Relaxed structures from a DFT study of the ligand transfer F* + BF2Cl → Cl* + BF3, which hands Cl to a top La atom (originally bonded to 9 F) on LaF3(0001)

They can include metastable forms and reference structures, such as a clean host or a free molecule. Learned potentials proposed many of the starting structures, and made any amorphous part.

A slab (BClF83La27), relaxed in r2SCAN+rVV10 with the first 24 atoms held:
112
Lattice="12.3864 0 0 6.1932 10.727 0 0 0 25" pbc="T T F"
F 9.851 0.834 6.003
F 6.738 0.966 6.004
F 1.99 1.778 6.003
F 3.66 4.408 6.004
F 12.938 4.535 6
F 8.18 5.353 6.004
F 9.845 7.982 6
F 6.738 8.114 6.003
F 14.376 8.937 6
F 10.323 3.577 6.57
F 16.513 7.152 6.57
F 10.322 10.725 6.57
F 0 0 7.025
F 6.193 3.575 7.031
F 12.386 7.151 7.018
La 8.314 2.275 7.205
La 4.007 2.389 7.205
La 12.455 2.486 7.204
La 14.505 5.848 7.205
La 10.198 5.968 7.205
La 6.259 6.062 7.205
La 8.312 9.424 7.204
La 16.392 9.543 7.204
La 12.455 9.638 7.205
F 14.449 3.576 8.014
F 8.257 7.154 8.016
F 14.452 10.724 8.012
F 2.274 0.898 8.407
F 5.839 1.156 8.434
F 10.467 1.518 8.412
F 8.469 4.475 8.414
F 12.023 4.722 8.413
F 4.272 5.095 8.407
F 14.666 8.055 8.398
F 5.841 8.311 8.41
F 10.463 8.67 8.406
F 8.119 2.127 9.611
F 12.66 2.359 9.608
F 3.973 2.632 9.606
F 14.285 5.734 9.595
F 6.477 5.961 9.606
F 10.195 6.208 9.604
F 8.108 9.309 9.625
F 12.671 9.507 9.603
F 16.388 9.784 9.61
F 4.132 7.144 10.346
F 4.145 0.01 10.362
F 10.308 3.571 10.386
La 2.116 1.208 10.83
La 10.279 1.217 10.843
F 6.181 3.577 10.838
La 12.369 4.72 10.841
La 4.082 4.79 10.824
La 8.29 4.783 10.841
La 6.179 8.289 10.841
La 14.499 8.348 10.811
La 10.283 8.377 10.823
La 6.2 1.159 10.879
F 12.382 7.155 10.927
F 6.198 10.718 10.942
F 14.437 3.574 11.254
F 8.26 7.162 11.27
F 14.447 10.707 11.294
F 14.638 6.181 12.034
F 4.255 2.107 12.077
F 12.078 2.434 12.068
F 8.361 2.598 12.073
F 10.424 5.687 12.06
F 5.886 5.975 12.071
F 16.607 9.24 12.069
F 12.079 9.6 12.053
F 8.515 9.796 12.1
F 10.133 0.879 13.248
F 1.902 1.547 13.249
F 3.856 4.451 13.233
F 8.097 5.128 13.228
F 6.577 8.333 13.242
F 14.244 8.542 13.241
F 12.701 4.785 13.269
F 10.237 8.069 13.272
F 6.511 1.129 13.382
F 10.289 3.55 13.67
F 4.16 7.158 13.668
F 4.162 0.055 13.814
La 14.584 5.996 14.441
La 12.313 9.504 14.415
La 3.989 2.364 14.498
La 8.371 2.37 14.52
La 12.29 2.467 14.474
F 6.158 3.556 14.537
La 10.261 5.823 14.465
La 6.158 6.057 14.486
La 16.474 9.425 14.479
La 8.39 9.563 14.495
F 6.199 10.716 14.632
F 12.384 7.104 14.743
F 14.408 10.65 15.043
F 14.394 3.616 15.086
F 8.282 7.179 15.068
F 8.659 4.472 15.623
F 4.194 5.363 15.612
F 2.457 0.88 15.665
F 10.392 1.695 15.662
F 11.756 4.466 15.686
F 14.939 7.993 15.661
F 5.682 8.124 15.662
F 10.404 8.929 15.691
F 5.643 0.814 15.938
F 7.303 2.083 16.85
B 6.078 1.487 17.174
Cl 4.776 2.811 17.446
F 6.167 0.598 18.166

A slab (BClF83La27), relaxed in r2SCAN+rVV10 with the first 24 atoms held:
112
Lattice="12.3864 0 0 6.1932 10.727 0 0 0 25" pbc="T T F"
F 9.851 0.834 6.003
F 6.738 0.966 6.004
F 1.99 1.778 6.003
F 3.66 4.408 6.004
F 12.938 4.535 6
F 8.18 5.353 6.004
F 9.845 7.982 6
F 6.738 8.114 6.003
F 14.376 8.937 6
F 10.323 3.577 6.57
F 16.513 7.152 6.57
F 10.322 10.725 6.57
F 0 0 7.025
F 6.193 3.575 7.031
F 12.386 7.151 7.018
La 8.314 2.275 7.205
La 4.007 2.389 7.205
La 12.455 2.486 7.204
La 14.505 5.848 7.205
La 10.198 5.968 7.205
La 6.259 6.062 7.205
La 8.312 9.424 7.204
La 16.392 9.543 7.204
La 12.455 9.638 7.205
F 8.259 0.005 8.013
F 2.069 3.572 8.015
F 8.251 7.15 8.01
F 2.279 0.903 8.411
F 5.83 1.154 8.409
F 10.465 1.533 8.417
F 8.47 4.48 8.414
F 12.032 4.739 8.407
F 4.277 5.092 8.414
F 14.653 8.055 8.4
F 5.833 8.3 8.403
F 10.472 8.659 8.429
F 8.093 2.165 9.608
F 12.67 2.383 9.601
F 4.012 2.629 9.626
F 14.314 5.712 9.608
F 6.473 5.943 9.615
F 10.165 6.203 9.614
F 8.103 9.288 9.6
F 12.675 9.55 9.606
F 16.387 9.788 9.591
F 10.326 3.588 10.389
F 16.509 7.155 10.351
F 10.317 10.708 10.369
La 6.175 1.143 10.832
La 2.11 1.214 10.825
La 10.287 1.225 10.842
La 12.385 4.732 10.836
La 4.089 4.81 10.845
La 8.302 4.789 10.845
F 12.393 7.162 10.825
La 6.179 8.3 10.815
La 14.493 8.375 10.816
F 0.005 0.002 10.882
La 10.285 8.352 10.877
F 6.183 3.578 10.951
F 8.256 0.018 11.247
F 2.076 3.571 11.27
F 8.242 7.158 11.301
F 16.628 9.278 12.032
F 8.441 9.765 12.047
F 4.225 2.036 12.101
F 12.102 2.41 12.056
F 8.457 2.626 12.069
F 10.46 5.761 12.078
F 5.883 6.032 12.076
F 14.615 6.229 12.076
F 12.076 9.561 12.079
F 12.801 4.698 13.211
F 14.326 8.791 13.205
F 10.166 0.913 13.271
F 6.575 1.163 13.261
F 1.872 1.398 13.27
F 3.943 4.447 13.258
F 8.073 5.076 13.259
F 6.462 8.411 13.251
F 10.072 8.094 13.374
F 10.329 3.624 13.67
F 16.48 7.132 13.68
F 10.353 10.663 13.801
La 16.465 9.409 14.442
La 8.265 9.609 14.415
La 4.094 2.239 14.498
La 8.388 2.437 14.474
La 12.31 2.504 14.462
La 10.248 5.875 14.523
La 14.537 5.931 14.488
La 6.097 6.052 14.483
F 12.38 7.191 14.455
La 12.457 9.663 14.491
F 12.34 0.024 14.73
F 6.18 3.574 14.673
F 8.32 0.05 15.1
F 2.089 3.53 15.07
F 8.197 7.215 15.058
F 11.968 4.598 15.602
F 14.832 8.025 15.584
F 2.522 0.828 15.685
F 5.706 0.966 15.685
F 10.389 1.897 15.685
F 8.687 4.45 15.676
F 4.173 5.352 15.679
F 5.612 8.096 15.668
F 10.249 9.021 15.924
F 10.697 6.979 16.821
F 12.224 8.686 16.925
B 10.875 8.345 17.076
Cl 10.126 8.89 18.612

A slab (BClF83La27), relaxed in r2SCAN+rVV10 with the first 24 atoms held:
112
Lattice="12.3864 0 0 6.1932 10.727 0 0 0 25" pbc="T T F"
F 9.851 0.834 6.003
F 6.738 0.966 6.004
F 1.99 1.778 6.003
F 3.66 4.408 6.004
F 12.938 4.535 6
F 8.18 5.353 6.004
F 9.845 7.982 6
F 6.738 8.114 6.003
F 14.376 8.937 6
F 10.323 3.577 6.57
F 16.513 7.152 6.57
F 10.322 10.725 6.57
F 0 0 7.025
F 6.193 3.575 7.031
F 12.386 7.151 7.018
La 8.314 2.275 7.205
La 4.007 2.389 7.205
La 12.455 2.486 7.204
La 14.505 5.848 7.205
La 10.198 5.968 7.205
La 6.259 6.062 7.205
La 8.312 9.424 7.204
La 16.392 9.543 7.204
La 12.455 9.638 7.205
F 8.26 0.001 8.031
F 14.448 3.575 8.029
F 8.257 7.151 8.03
F 2.294 0.917 8.406
F 5.836 1.133 8.414
F 10.448 1.521 8.41
F 8.488 4.489 8.398
F 12.034 4.71 8.395
F 4.251 5.1 8.43
F 14.678 8.069 8.405
F 5.835 8.287 8.401
F 10.447 8.685 8.409
F 8.064 2.19 9.609
F 12.649 2.319 9.608
F 4.045 2.647 9.612
F 14.25 5.77 9.606
F 6.467 5.901 9.597
F 10.255 6.224 9.593
F 8.061 9.348 9.597
F 12.653 9.47 9.606
F 16.443 9.789 9.624
F 10.317 3.573 10.316
F 4.128 7.135 10.335
F 4.129 0.01 10.358
La 2.106 1.2 10.841
La 10.297 1.235 10.846
La 12.354 4.737 10.816
La 8.301 4.771 10.813
La 6.167 8.311 10.819
La 14.495 8.338 10.834
La 10.3 8.382 10.84
La 6.17 1.164 10.851
La 4.097 4.787 10.88
F 12.376 0.002 11.047
F 6.197 3.587 11.037
F 12.386 7.157 11.033
F 8.252 7.154 11.234
F 14.433 3.586 11.267
F 14.455 10.724 11.263
F 10.327 5.659 12.026
F 5.91 6.097 12.044
F 8.507 9.696 12.045
F 4.147 2.148 12.074
F 12.098 2.543 12.067
F 8.507 2.572 12.066
F 14.726 6.133 12.065
F 16.536 9.167 12.092
F 12.107 9.673 12.06
F 1.745 1.282 13.223
F 8.038 4.97 13.234
F 12.581 5.05 13.216
F 10.322 0.869 13.257
F 6.465 1.341 13.261
F 10.322 8.053 13.262
F 6.469 8.435 13.254
F 14.158 8.449 13.268
F 4.189 4.529 13.385
F 4.124 0.043 13.673
F 10.329 3.553 13.681
F 4.11 7.094 13.798
La 10.329 5.825 14.439
La 6.193 6.06 14.409
La 4.14 2.288 14.534
La 8.365 2.428 14.483
La 12.293 2.403 14.48
La 14.417 6.063 14.473
La 16.506 9.39 14.495
La 8.358 9.616 14.454
La 12.271 9.626 14.471
F 14.437 3.61 14.71
F 6.231 3.626 14.874
F 8.293 7.166 14.9
F 12.334 7.193 14.936
F 14.46 10.717 14.887
F 18.552 10.691 14.895
F 2.486 0.922 15.628
F 11.914 4.472 15.616
F 5.722 0.908 15.678
F 10.325 1.778 15.683
F 8.783 4.474 15.652
F 5.709 8.023 15.673
F 14.941 8.059 15.692
F 10.307 9.029 15.678
F 4.239 5.435 15.946
F 14.628 5.348 16.978
B 3.592 5.087 17.228
Cl 3.88 3.242 17.444
F 4.117 5.806 18.221

A slab (BClF83La27), relaxed in r2SCAN+rVV10 with the first 24 atoms held:
112
Lattice="12.3864 0 0 6.1932 10.727 0 0 0 25" pbc="T T F"
F 9.851 0.834 6.003
F 6.738 0.966 6.004
F 1.99 1.778 6.003
F 3.66 4.408 6.004
F 12.938 4.535 6
F 8.18 5.353 6.004
F 9.845 7.982 6
F 6.738 8.114 6.003
F 14.376 8.937 6
F 10.323 3.577 6.57
F 16.513 7.152 6.57
F 10.322 10.725 6.57
F 0 0 7.025
F 6.193 3.575 7.031
F 12.386 7.151 7.018
La 8.314 2.275 7.205
La 4.007 2.389 7.205
La 12.455 2.486 7.204
La 14.505 5.848 7.205
La 10.198 5.968 7.205
La 6.259 6.062 7.205
La 8.312 9.424 7.204
La 16.392 9.543 7.204
La 12.455 9.638 7.205
F 14.449 3.576 8.014
F 8.257 7.154 8.016
F 14.452 10.724 8.012
F 2.274 0.898 8.407
F 5.839 1.156 8.434
F 10.467 1.518 8.412
F 8.469 4.475 8.414
F 12.023 4.722 8.413
F 4.272 5.095 8.407
F 14.666 8.055 8.398
F 5.84 8.311 8.41
F 10.463 8.67 8.406
F 8.119 2.127 9.611
F 12.66 2.359 9.608
F 3.974 2.631 9.606
F 14.285 5.733 9.595
F 6.477 5.961 9.606
F 10.195 6.208 9.604
F 8.108 9.309 9.625
F 12.67 9.507 9.603
F 16.388 9.783 9.611
F 4.132 7.144 10.346
F 4.146 0.01 10.361
F 10.308 3.57 10.386
La 2.116 1.208 10.83
La 10.278 1.217 10.843
F 6.181 3.577 10.838
La 12.369 4.72 10.841
La 4.082 4.79 10.823
La 8.29 4.784 10.841
La 6.179 8.289 10.841
La 14.499 8.348 10.81
La 10.283 8.377 10.823
La 6.2 1.158 10.879
F 12.382 7.155 10.926
F 6.198 10.718 10.941
F 14.437 3.573 11.254
F 8.261 7.163 11.269
F 14.446 10.707 11.294
F 14.638 6.181 12.034
F 4.255 2.107 12.077
F 12.078 2.434 12.068
F 8.361 2.598 12.073
F 10.425 5.687 12.06
F 5.886 5.975 12.071
F 16.608 9.24 12.07
F 12.08 9.6 12.053
F 8.515 9.796 12.1
F 10.131 0.879 13.248
F 1.902 1.548 13.249
F 3.856 4.451 13.233
F 8.098 5.129 13.228
F 6.578 8.333 13.242
F 14.244 8.542 13.24
F 12.702 4.784 13.269
F 10.237 8.07 13.272
F 6.511 1.128 13.382
F 10.288 3.55 13.67
F 4.16 7.158 13.668
F 4.163 0.055 13.814
La 14.584 5.996 14.44
La 12.313 9.504 14.415
La 3.989 2.364 14.498
La 8.372 2.369 14.52
La 12.29 2.467 14.474
F 6.158 3.556 14.534
La 10.261 5.823 14.465
La 6.158 6.057 14.486
La 16.474 9.425 14.479
La 8.39 9.563 14.496
F 6.199 10.716 14.63
F 12.384 7.104 14.743
F 14.408 10.65 15.044
F 14.394 3.617 15.087
F 8.283 7.179 15.068
F 8.659 4.471 15.623
F 4.195 5.361 15.611
F 2.457 0.88 15.665
F 10.393 1.694 15.661
F 11.756 4.467 15.686
F 14.938 7.993 15.66
F 5.682 8.124 15.661
F 10.404 8.929 15.692
F 5.644 0.815 15.937
F 7.303 2.083 16.851
B 6.078 1.488 17.174
Cl 4.777 2.811 17.446
F 6.167 0.597 18.165

A slab (BClF83La27), relaxed in r2SCAN+rVV10 with the first 24 atoms held:
112
Lattice="12.3864 0 0 6.1932 10.727 0 0 0 25" pbc="T T F"
F 9.851 0.834 6.003
F 6.738 0.966 6.004
F 1.99 1.778 6.003
F 3.66 4.408 6.004
F 12.938 4.535 6
F 8.18 5.353 6.004
F 9.845 7.982 6
F 6.738 8.114 6.003
F 14.376 8.937 6
F 10.323 3.577 6.57
F 16.513 7.152 6.57
F 10.322 10.725 6.57
F 0 0 7.025
F 6.193 3.575 7.031
F 12.386 7.151 7.018
La 8.314 2.275 7.205
La 4.007 2.389 7.205
La 12.455 2.486 7.204
La 14.505 5.848 7.205
La 10.198 5.968 7.205
La 6.259 6.062 7.205
La 8.312 9.424 7.204
La 16.392 9.543 7.204
La 12.455 9.638 7.205
F 8.259 0.005 8.013
F 2.069 3.572 8.015
F 8.251 7.15 8.01
F 2.279 0.903 8.41
F 5.831 1.155 8.409
F 10.465 1.533 8.417
F 8.47 4.48 8.414
F 12.033 4.739 8.408
F 4.277 5.092 8.414
F 14.653 8.056 8.401
F 5.833 8.3 8.404
F 10.471 8.659 8.43
F 8.094 2.165 9.608
F 12.67 2.383 9.601
F 4.012 2.628 9.626
F 14.315 5.711 9.608
F 6.473 5.944 9.615
F 10.164 6.203 9.614
F 8.103 9.288 9.6
F 12.675 9.551 9.606
F 16.388 9.788 9.592
F 10.326 3.589 10.39
F 16.509 7.155 10.351
F 10.317 10.708 10.37
La 6.176 1.143 10.832
La 2.11 1.213 10.825
La 10.287 1.226 10.842
La 12.385 4.732 10.837
La 4.089 4.809 10.845
La 8.302 4.79 10.845
F 12.393 7.162 10.822
La 6.178 8.3 10.815
La 14.493 8.375 10.817
F 0.004 0.002 10.883
F 6.183 3.578 10.95
La 10.285 8.352 10.877
F 8.256 0.018 11.247
F 2.076 3.57 11.271
F 8.242 7.158 11.301
F 16.628 9.278 12.032
F 8.442 9.765 12.047
F 4.225 2.037 12.101
F 12.102 2.411 12.056
F 8.456 2.626 12.069
F 10.461 5.763 12.078
F 5.883 6.031 12.076
F 14.613 6.228 12.075
F 12.077 9.559 12.078
F 12.8 4.698 13.211
F 14.326 8.789 13.207
F 10.166 0.913 13.271
F 6.576 1.162 13.261
F 1.872 1.399 13.271
F 3.941 4.446 13.257
F 8.074 5.077 13.259
F 6.462 8.411 13.251
F 10.073 8.094 13.375
F 10.329 3.623 13.671
F 16.481 7.131 13.679
F 10.353 10.663 13.8
La 16.466 9.408 14.442
La 8.265 9.609 14.416
La 4.093 2.239 14.499
La 8.388 2.437 14.475
La 12.309 2.504 14.462
La 10.248 5.875 14.523
La 14.537 5.931 14.488
La 6.097 6.052 14.483
F 12.381 7.191 14.457
La 12.456 9.663 14.492
F 12.34 0.024 14.731
F 6.179 3.574 14.672
F 8.321 0.05 15.1
F 2.088 3.53 15.07
F 8.197 7.215 15.058
F 11.967 4.597 15.602
F 14.834 8.024 15.585
F 2.523 0.828 15.686
F 5.707 0.967 15.685
F 10.388 1.897 15.686
F 8.686 4.45 15.676
F 4.173 5.35 15.679
F 5.613 8.096 15.668
F 10.249 9.02 15.924
F 10.697 6.979 16.822
F 12.224 8.685 16.926
B 10.874 8.345 17.076
Cl 10.125 8.891 18.611

A slab (BClF83La27), relaxed in r2SCAN+rVV10 with the first 24 atoms held:
112
Lattice="12.3864 0 0 6.1932 10.727 0 0 0 25" pbc="T T F"
F 9.851 0.834 6.003
F 6.738 0.966 6.004
F 1.99 1.778 6.003
F 3.66 4.408 6.004
F 12.938 4.535 6
F 8.18 5.353 6.004
F 9.845 7.982 6
F 6.738 8.114 6.003
F 14.376 8.937 6
F 10.323 3.577 6.57
F 16.513 7.152 6.57
F 10.322 10.725 6.57
F 0 0 7.025
F 6.193 3.575 7.031
F 12.386 7.151 7.018
La 8.314 2.275 7.205
La 4.007 2.389 7.205
La 12.455 2.486 7.204
La 14.505 5.848 7.205
La 10.198 5.968 7.205
La 6.259 6.062 7.205
La 8.312 9.424 7.204
La 16.392 9.543 7.204
La 12.455 9.638 7.205
F 8.26 0.001 8.03
F 14.448 3.575 8.029
F 8.257 7.151 8.03
F 2.294 0.916 8.406
F 5.836 1.133 8.414
F 10.448 1.52 8.41
F 8.487 4.489 8.398
F 12.033 4.71 8.395
F 4.252 5.099 8.43
F 14.678 8.069 8.405
F 5.835 8.288 8.401
F 10.447 8.684 8.409
F 8.065 2.189 9.609
F 12.65 2.319 9.608
F 4.044 2.646 9.612
F 14.251 5.769 9.606
F 6.467 5.902 9.597
F 10.254 6.224 9.593
F 8.061 9.347 9.597
F 12.653 9.471 9.606
F 16.442 9.789 9.624
F 10.317 3.573 10.316
F 4.128 7.135 10.335
F 4.129 0.01 10.358
La 2.107 1.201 10.841
La 10.296 1.236 10.845
La 12.354 4.737 10.816
La 8.302 4.772 10.813
La 6.167 8.311 10.819
La 14.495 8.338 10.834
La 10.3 8.382 10.841
La 6.17 1.164 10.851
La 4.097 4.787 10.88
F 12.376 0.002 11.046
F 6.197 3.587 11.035
F 12.386 7.157 11.031
F 8.251 7.154 11.235
F 14.433 3.586 11.268
F 14.455 10.724 11.263
F 10.327 5.66 12.026
F 5.91 6.096 12.044
F 8.507 9.696 12.045
F 4.148 2.148 12.074
F 12.098 2.543 12.067
F 8.507 2.572 12.066
F 14.725 6.133 12.065
F 16.536 9.167 12.092
F 12.107 9.673 12.06
F 1.745 1.283 13.223
F 8.038 4.97 13.234
F 12.581 5.05 13.216
F 10.322 0.869 13.257
F 6.465 1.341 13.261
F 10.322 8.053 13.262
F 6.469 8.434 13.253
F 14.157 8.448 13.268
F 4.188 4.529 13.386
F 4.124 0.043 13.673
F 10.329 3.553 13.681
F 4.11 7.094 13.798
La 10.329 5.825 14.439
La 6.193 6.06 14.409
La 4.14 2.288 14.534
La 8.365 2.428 14.482
La 12.293 2.403 14.48
La 14.417 6.064 14.473
La 16.506 9.391 14.495
La 8.358 9.616 14.454
La 12.271 9.625 14.471
F 14.437 3.61 14.711
F 6.231 3.626 14.874
F 8.293 7.166 14.9
F 12.334 7.193 14.937
F 14.459 10.717 14.887
F 18.552 10.692 14.894
F 2.486 0.922 15.628
F 11.914 4.471 15.616
F 5.722 0.908 15.677
F 10.324 1.778 15.683
F 8.783 4.474 15.652
F 5.709 8.024 15.673
F 14.941 8.059 15.692
F 10.307 9.029 15.678
F 4.239 5.436 15.947
F 14.628 5.348 16.978
B 3.592 5.087 17.229
Cl 3.88 3.242 17.443
F 4.117 5.806 18.222

A slab (BClF83La27), relaxed in r2SCAN+rVV10 with the first 24 atoms held:
112
Lattice="12.3864 0 0 6.1932 10.727 0 0 0 25" pbc="T T F"
F 9.851 0.834 6.003
F 6.738 0.966 6.004
F 1.99 1.778 6.003
F 3.66 4.408 6.004
F 12.938 4.535 6
F 8.18 5.353 6.004
F 9.845 7.982 6
F 6.738 8.114 6.003
F 14.376 8.937 6
F 10.323 3.577 6.57
F 16.513 7.152 6.57
F 10.322 10.725 6.57
F 0 0 7.025
F 6.193 3.575 7.031
F 12.386 7.151 7.018
La 8.314 2.275 7.205
La 4.007 2.389 7.205
La 12.455 2.486 7.204
La 14.505 5.848 7.205
La 10.198 5.968 7.205
La 6.259 6.062 7.205
La 8.312 9.424 7.204
La 16.392 9.543 7.204
La 12.455 9.638 7.205
F 8.267 0.002 8.01
F 2.062 3.569 8.006
F 8.252 7.157 8.007
F 2.281 0.903 8.407
F 5.839 1.177 8.403
F 10.47 1.529 8.419
F 8.45 4.477 8.399
F 12.03 4.736 8.41
F 4.287 5.073 8.423
F 14.655 8.051 8.409
F 5.826 8.303 8.398
F 10.471 8.665 8.437
F 8.132 2.151 9.609
F 12.663 2.368 9.613
F 3.966 2.607 9.633
F 14.348 5.67 9.608
F 6.47 5.988 9.61
F 10.131 6.185 9.599
F 8.084 9.327 9.604
F 12.685 9.598 9.596
F 16.413 9.778 9.614
F 10.317 3.606 10.416
F 16.492 7.132 10.382
F 10.34 10.709 10.408
F 12.401 7.159 10.639
La 2.115 1.2 10.829
La 6.197 1.155 10.821
La 10.285 1.241 10.848
F 6.178 3.584 10.784
La 12.392 4.743 10.831
La 8.281 4.806 10.815
La 6.162 8.297 10.809
La 14.48 8.38 10.82
La 4.074 4.781 10.864
La 10.294 8.336 10.877
F 12.382 0.002 10.956
F 8.284 0.008 11.226
F 8.236 7.187 11.245
F 2.051 3.553 11.291
F 4.28 2.095 12.124
F 12.06 2.433 12.072
F 8.387 2.667 12.086
F 10.54 5.865 12.061
F 5.874 5.971 12.09
F 14.531 6.244 12.079
F 16.629 9.201 12.079
F 12.118 9.447 12.07
F 8.483 9.775 12.06
F 6.721 0.969 13.17
F 12.703 4.717 13.232
F 8.194 5.341 13.154
F 14.347 8.727 13.245
F 10.143 0.898 13.292
F 1.859 1.385 13.28
F 3.732 4.454 13.283
F 6.511 8.374 13.255
F 10.102 8.151 13.417
F 10.216 3.629 13.705
F 4.217 0.009 13.847
F 4.139 6.999 13.82
F 6.189 3.59 14.118
F 12.376 7.19 14.445
La 8.296 9.668 14.422
La 4.053 2.34 14.537
La 8.282 2.349 14.501
La 12.209 2.489 14.461
La 10.241 5.893 14.5
La 14.463 5.913 14.478
La 6.296 6.054 14.49
La 16.485 9.329 14.474
La 12.464 9.662 14.479
F 12.322 0.017 14.756
F 14.322 3.515 15.048
F 8.277 7.301 15.12
F 14.545 10.684 15.148
F 8.345 4.547 15.535
F 5.951 1.23 15.555
F 11.859 4.58 15.628
F 14.862 7.937 15.627
F 2.552 0.858 15.716
F 10.3 1.933 15.726
F 5.684 8.083 15.683
F 10.266 9.151 15.994
Cl 4.329 4.876 16.281
F 10.699 7.037 16.763
F 12.277 8.708 16.887
B 10.918 8.389 17.08
F 10.429 8.744 18.269

A slab (BClF83La27), relaxed in r2SCAN+rVV10 with the first 24 atoms held:
112
Lattice="12.3864 0 0 6.1932 10.727 0 0 0 25" pbc="T T F"
F 9.851 0.834 6.003
F 6.738 0.966 6.004
F 1.99 1.778 6.003
F 3.66 4.408 6.004
F 12.938 4.535 6
F 8.18 5.353 6.004
F 9.845 7.982 6
F 6.738 8.114 6.003
F 14.376 8.937 6
F 10.323 3.577 6.57
F 16.513 7.152 6.57
F 10.322 10.725 6.57
F 0 0 7.025
F 6.193 3.575 7.031
F 12.386 7.151 7.018
La 8.314 2.275 7.205
La 4.007 2.389 7.205
La 12.455 2.486 7.204
La 14.505 5.848 7.205
La 10.198 5.968 7.205
La 6.259 6.062 7.205
La 8.312 9.424 7.204
La 16.392 9.543 7.204
La 12.455 9.638 7.205
F 14.447 3.573 7.996
F 8.255 7.156 8.007
F 14.457 10.725 8.01
F 2.266 0.899 8.433
F 5.839 1.175 8.404
F 10.485 1.517 8.42
F 8.458 4.47 8.399
F 12.032 4.732 8.416
F 4.284 5.081 8.411
F 14.651 8.048 8.42
F 5.831 8.314 8.4
F 10.475 8.676 8.415
F 8.154 2.127 9.603
F 12.678 2.392 9.631
F 3.936 2.619 9.616
F 14.341 5.665 9.608
F 6.469 5.991 9.594
F 10.158 6.19 9.583
F 8.111 9.308 9.61
F 12.672 9.577 9.608
F 16.394 9.771 9.631
F 4.139 0.015 10.418
F 10.328 3.583 10.418
F 16.498 7.137 10.383
F 6.189 3.58 10.703
F 12.399 7.154 10.72
La 6.212 1.158 10.814
La 12.398 4.726 10.84
La 4.087 4.78 10.834
La 8.289 4.798 10.805
La 6.178 8.29 10.815
La 10.286 8.361 10.832
La 14.487 8.372 10.842
La 2.105 1.213 10.882
La 10.293 1.229 10.855
F 6.194 10.722 10.902
F 8.258 7.173 11.196
F 14.47 10.718 11.249
F 2.058 3.567 11.347
F 10.508 5.775 12.029
F 4.302 2.181 12.078
F 12.108 2.391 12.106
F 8.353 2.665 12.074
F 5.889 5.943 12.059
F 14.552 6.222 12.067
F 16.66 9.186 12.123
F 12.089 9.479 12.082
F 8.475 9.81 12.086
F 8.208 5.343 13.142
F 10.028 0.854 13.248
F 6.646 0.998 13.169
F 6.686 8.231 13.214
F 3.805 4.541 13.273
F 12.637 4.803 13.293
F 10.106 8.084 13.295
F 14.302 8.614 13.298
F 1.955 1.473 13.424
F 10.229 3.559 13.701
F 4.132 0.101 13.823
F 4.173 7.068 13.819
F 6.223 3.618 14.063
La 10.272 5.838 14.433
La 8.28 2.297 14.492
La 4.124 2.455 14.457
La 12.239 2.481 14.533
La 14.501 5.996 14.459
La 6.311 6.07 14.459
La 16.465 9.393 14.519
La 8.37 9.518 14.488
La 12.311 9.662 14.477
F 18.568 10.711 14.488
F 12.358 7.183 14.672
F 14.362 3.605 15.027
F 8.355 7.194 15.163
F 14.441 10.632 15.155
F 5.924 1.29 15.548
F 8.406 4.479 15.512
F 5.77 8.152 15.607
F 10.291 1.718 15.664
F 11.729 4.538 15.712
F 14.94 7.926 15.721
F 10.417 9.053 15.716
F 2.801 0.981 16.043
Cl 4.373 4.916 16.269
F 13.103 1.586 16.777
F 7.624 10.133 16.888
B 1.797 0.747 17.107
F 2.317 0.992 18.309

A slab (ClF80La27), relaxed in r2SCAN+rVV10 with the first 24 atoms held:
108
Lattice="12.3864 0 0 6.1932 10.727 0 0 0 25" pbc="T T F"
F 9.851 0.834 6.003
F 6.738 0.966 6.004
F 1.99 1.778 6.003
F 3.66 4.408 6.004
F 12.938 4.535 6
F 8.18 5.353 6.004
F 9.845 7.982 6
F 6.738 8.114 6.003
F 14.376 8.937 6
F 10.323 3.577 6.57
F 16.513 7.152 6.57
F 10.322 10.725 6.57
F 0 0 7.025
F 6.193 3.575 7.031
F 12.386 7.151 7.018
La 8.314 2.275 7.205
La 4.007 2.389 7.205
La 12.455 2.486 7.204
La 14.505 5.848 7.205
La 10.198 5.968 7.205
La 6.259 6.062 7.205
La 8.312 9.424 7.204
La 16.392 9.543 7.204
La 12.455 9.638 7.205
F 8.265 -0.001 8.009
F 14.446 3.571 8.002
F 8.254 7.157 8.007
F 2.275 0.898 8.414
F 5.838 1.174 8.407
F 10.477 1.517 8.417
F 8.451 4.474 8.398
F 12.031 4.735 8.411
F 4.287 5.08 8.423
F 14.656 8.048 8.418
F 5.827 8.311 8.409
F 10.471 8.675 8.419
F 8.143 2.131 9.607
F 12.668 2.373 9.619
F 3.95 2.613 9.618
F 14.339 5.672 9.606
F 6.474 5.996 9.608
F 10.146 6.194 9.586
F 8.098 9.319 9.611
F 12.679 9.58 9.598
F 16.398 9.775 9.629
F 4.146 0.003 10.417
F 10.318 3.59 10.389
F 16.497 7.131 10.403
F 6.191 3.584 10.735
F 12.391 7.15 10.708
La 2.112 1.203 10.847
La 6.205 1.159 10.826
La 10.283 1.233 10.845
La 12.392 4.729 10.828
La 8.288 4.802 10.806
La 6.172 8.295 10.834
La 10.286 8.356 10.841
La 14.478 8.37 10.839
F 12.378 0.003 10.947
La 4.081 4.771 10.861
F 8.247 7.178 11.233
F 14.431 3.56 11.311
F 14.476 10.722 11.256
F 10.497 5.777 12.031
F 4.295 2.185 12.091
F 12.06 2.445 12.081
F 8.378 2.657 12.077
F 5.882 5.951 12.089
F 14.542 6.212 12.067
F 16.63 9.193 12.112
F 12.133 9.463 12.058
F 8.463 9.78 12.074
F 6.69 0.994 13.172
F 8.192 5.32 13.155
F 10.14 0.88 13.287
F 1.874 1.456 13.284
F 3.752 4.491 13.297
F 12.634 4.796 13.28
F 10.142 8.09 13.292
F 6.573 8.321 13.274
F 14.31 8.597 13.296
F 4.186 0.077 13.688
F 10.214 3.582 13.694
F 4.164 7.03 13.819
F 6.199 3.594 14.149
La 10.259 5.859 14.435
La 8.282 2.319 14.493
La 4.039 2.367 14.513
La 12.214 2.468 14.469
La 14.487 5.969 14.462
La 6.306 6.061 14.487
La 16.491 9.347 14.503
La 8.415 9.624 14.472
La 12.342 9.658 14.461
F 12.369 0.001 14.738
F 12.357 7.17 14.69
F 14.293 3.567 15.047
F 8.34 7.242 15.141
F 14.494 10.649 15.133
F 8.398 4.51 15.534
F 5.89 1.205 15.553
F 2.596 0.869 15.716
F 10.304 1.834 15.715
F 11.723 4.523 15.693
F 14.928 7.923 15.71
F 5.704 8.083 15.699
F 10.44 9.085 15.703
Cl 4.321 4.903 16.285
